Calculated properties

Formula & Space group & Functional & ΔEf [eV atom⁻¹] \\
\hline
BaCuSnSe₃ & P2₁/m & r²SCAN+rVV10 & -1.0 \\